## Sn in Si(001) under Cl at Δμ = −0.06 eV
r2SCAN meta-GGA results
surface energy per unit area: 0.438 J m⁻²
separation from the nearest phase boundary: 0.94 eV
energy change upon segregation ΔE_seg: -0.110 eV